DFT results

formula, case, functional, remark, Hf 4f7/2 binding energy shift with respect to Hf coordinated by 3 N and 5 C in gas-phase CpHf(NMe2)3 [eV], initial-state part of the Hf 4f7/2 shift (relative to Hf bonded to 3 N and 5 C in gaseous HfCp(NMe2)3) [eV], final-state (screening) part of the Hf 4f7/2 shift (relative to Hf bonded to 3 N and 5 C in gaseous HfCp(NMe2)3) [eV]
amorphous HfO₂ bearing 6.7 OH groups per square nanometer, "Hf atom (in C11H24HfN3; bonded to 3 N and 5 C, and to 2 O of the surface) of reacted HfCp(NMe2)3 (split into C9H17HfN2 (on O) and C2H7N (with H from the slab, with no bond to the surface)), coverage 0.84 per nm²", r²SCAN ΔSCF on r²SCAN+rVV10 geometries, "not checked against measurements; one small patch, and a learned potential made the glass; other products may be lower; less sure for a transition metal in a compound", -0.50, 0.35, -0.85